According to r2SCAN with HSE06 band edges, the point defect Li(Ca) in Ca2BiVO6 (Cmc21, no. 36) (optimal growth conditions for forming the defect) (remark: further charges may be stable) has a formation energy with Fermi level at valence band top (charge +1) of 1.28 eV and a formation energy with Fermi level at valence band top (charge -1) of 2.34 eV.
At the r2SCAN with HSE06 band edges level, Ca vacancy in Sr2CaO3 (P-3m1) (in the growth that favours it most) shows a formation energy with Fermi level at valence band top (charge +1) of 3.64 eV, a formation energy with Fermi level at valence band top (charge -1) of 4.27 eV and a formation energy with Fermi level at valence band top (charge -2) of 5.70 eV.
At the r2SCAN with HSE06 band edges level, the point defect P(i) in CuSi2P3 (Cc, no. 9) (optimal growth conditions for forming the defect) shows a formation energy with Fermi level at valence band top (charge 0) of 4.30 eV and a formation energy with Fermi level at valence band top (charge -1) of 4.35 eV.
According to r2SCAN with HSE06 band edges, O on P's site in Cd2SnGeP4 (I-4) (in the growth that favours it most) (remark: further charges may be stable) has a formation energy with Fermi level at valence band top (charge +1) of 1.06 eV and a formation energy with Fermi level at valence band top (charge -1) of 2.78 eV.
At the r2SCAN+rVV10 with HSE06 band edges level, Br on S's site in HfS3 (Cmcm) (site 4c at 0 0.72 0.25, in the growth that favours it most) shows a formation energy with Fermi level at valence band top (charge +1) of 0.51 eV, a formation energy with Fermi level at valence band top (charge 0) of 2.10 eV, a formation energy with Fermi level at valence band top (charge -1) of 3.08 eV, a formation energy with Fermi level at valence band top (charge -2) of 5.02 eV and a formation energy with Fermi level at valence band top (charge -3) of 6.60 eV.
At the r2SCAN with HSE06 band edges level, the point defect F(O) in SrY2O4 (Fd-3m, no. 227) (optimal growth conditions for forming the defect) (remark: further charges may be stable) shows a formation energy with Fermi level at valence band top (charge +1) of -3.60 eV, a formation energy with Fermi level at valence band top (charge 0) of 1.50 eV and a formation energy with Fermi level at valence band top (charge -1) of 6.56 eV.
According to r2SCAN+rVV10 with HSE06 band edges, the point defect Sn(Sb) in chalcostibite CuSbS2 (optimal growth conditions for forming the defect) has a formation energy with Fermi level at valence band top (charge 0) of 1.01 eV and a formation energy with Fermi level at valence band top (charge -1) of 1.04 eV.
At the r2SCAN with HSE06 band edges level, the point defect Li(Mg) in Sr2MgTeO6 (C2/m, no. 12) (optimal growth conditions for forming the defect) shows a formation energy with Fermi level at valence band top (charge +2) of 0.44 eV, a formation energy with Fermi level at valence band top (charge 0) of 1.15 eV and a formation energy with Fermi level at valence band top (charge -1) of 2.06 eV.
At the r2SCAN with HSE06 band edges level, the point defect Se(i) in CaMgSe2 (R-3m, no. 166) (optimal growth conditions for forming the defect) shows a formation energy with Fermi level at valence band top (charge +2) of 1.53 eV, a formation energy with Fermi level at valence band top (charge +1) of 1.86 eV, a formation energy with Fermi level at valence band top (charge 0) of 2.40 eV, a formation energy with Fermi level at valence band top (charge -1) of 5.26 eV and a formation energy with Fermi level at valence band top (charge -2) of 8.34 eV.
At the r2SCAN with HSE06 band edges level, the point defect N(O) in InSiO3 (P-31m, no. 162) (optimal growth conditions for forming the defect) shows a formation energy with Fermi level at valence band top (charge +1) of 2.80 eV, a formation energy with Fermi level at valence band top (charge 0) of 2.70 eV and a formation energy with Fermi level at valence band top (charge -1) of 4.75 eV.
At the r2SCAN with HSE06 band edges level, the point defect Li(Zn) in BaZn2(PO4)2 (P21/c, no. 14) (lattice site 4e (0.43, 0.07, 0.71), growth environment where the defect forms most readily) (remark: further charges may be stable) shows a formation energy with Fermi level at valence band top (charge 0) of 1.19 eV and a formation energy with Fermi level at valence band top (charge -1) of 3.17 eV.
At the r2SCAN+rVV10 with HSE06 band edges level, the point defect Vac(Ga) in MgGa2Se2S2 (R-3m, no. 166) (optimal growth conditions for forming the defect) (remark: further charges may be stable) shows a formation energy with Fermi level at valence band top (charge -3) of 6.83 eV.
According to r2SCAN+rVV10 with HSE06 band edges, F on Te's site in Ag2Al2Te3S (C2) (site 2a at 0 0.7 0, in the growth that favours it most) has a formation energy with Fermi level at valence band top (charge +1) of 1.09 eV, a formation energy with Fermi level at valence band top (charge 0) of 2.66 eV and a formation energy with Fermi level at valence band top (charge -1) of 3.44 eV.
According to r2SCAN with HSE06 band edges, the point defect H(i) in Ba2P2TeO9 (P-1, no. 2) (optimal growth conditions for forming the defect) has a formation energy with Fermi level at valence band top (charge +1) of -1.75 eV, a formation energy with Fermi level at valence band top (charge 0) of 2.17 eV and a formation energy with Fermi level at valence band top (charge -1) of 4.88 eV.
At the r2SCAN+rVV10 with HSE06 band edges level, N on Se's site in ScSiSe3 (R-3) (in the growth that favours it most) (remark: further charges may be stable) shows a formation energy with Fermi level at valence band top (charge +1) of 2.08 eV and a formation energy with Fermi level at valence band top (charge -1) of 3.79 eV.
At the r2SCAN with HSE06 band edges level, the point defect Li(i) in alpha-AgI3O8 (reservoirs: phases into which the host would decompose) (remark: further charges may be stable) shows a formation energy with Fermi level at valence band top (charge +1) of -0.43 eV.
According to r2SCAN with HSE06 band edges, the point defect P(O) in B-Ta2O5 (8f site at (0.11, 0.45, 0.97), most favorable growth conditions for the defect) (remark: further charges may be stable) has a formation energy with Fermi level at valence band top (charge +3) of -6.84 eV, a formation energy with Fermi level at valence band top (charge +2) of -2.97 eV and a formation energy with Fermi level at valence band top (charge -1) of 7.66 eV.
According to r2SCAN+rVV10 with HSE06 band edges, the point defect Ag(i) in CsAgO (I4/mmm, no. 139) (optimal growth conditions for forming the defect) has a formation energy with Fermi level at valence band top (charge +1) of 1.00 eV, a formation energy with Fermi level at valence band top (charge 0) of 1.70 eV and a formation energy with Fermi level at valence band top (charge -1) of 3.69 eV.
According to r2SCAN with HSE06 band edges, the point defect Vac(Zn) in MgZn2Se3 (Cc, no. 9) (4a site (0.0, 0.25, 0.5), most favorable growth conditions for the defect) has a formation energy with Fermi level at valence band top (charge +2) of 1.41 eV, a formation energy with Fermi level at valence band top (charge 0) of 2.50 eV, a formation energy with Fermi level at valence band top (charge -1) of 2.81 eV and a formation energy with Fermi level at valence band top (charge -2) of 4.20 eV.
According to r2SCAN+rVV10 with HSE06 band edges, the point defect C(P) in In4AsP3 (Amm2, no. 38) (4d site at (0, 0.25, 0.62), at the chemical potential limit giving the lowest defect formation energy) has a formation energy with Fermi level at valence band top (charge 0) of 2.98 eV and a formation energy with Fermi level at valence band top (charge -1) of 3.00 eV.
At the r2SCAN with HSE06 band edges level, the point defect Li(i) in Li3HoSb2 (P-3m1, no. 164) (optimal growth conditions for forming the defect) shows a formation energy with Fermi level at valence band top (charge +1) of 0.66 eV and a formation energy with Fermi level at valence band top (charge 0) of 0.79 eV.
According to r2SCAN with HSE06 band edges, the point defect N(O) in pseudobrookite-type MgTi2O5 (8f site at (0, 0.31, 0.06), most favorable growth conditions for the defect) has a formation energy with Fermi level at valence band top (charge +3) of -2.52 eV, a formation energy with Fermi level at valence band top (charge +2) of -0.82 eV, a formation energy with Fermi level at valence band top (charge 0) of 2.67 eV and a formation energy with Fermi level at valence band top (charge -1) of 4.49 eV.
At the r2SCAN with HSE06 band edges level, the point defect S(i) in 15R-ZnS (optimal growth conditions for forming the defect) shows a formation energy with Fermi level at valence band top (charge +1) of 1.63 eV, a formation energy with Fermi level at valence band top (charge 0) of 2.30 eV and a formation energy with Fermi level at valence band top (charge -2) of 8.39 eV.
At the r2SCAN with HSE06 band edges level, the point defect La(Ca) in titanite (CaTiSiO5) (C2/c, no. 15) (optimal growth conditions for forming the defect) (remark: further charges may be stable) shows a formation energy with Fermi level at valence band top (charge +1) of -4.00 eV and a formation energy with Fermi level at valence band top (charge 0) of -0.07 eV.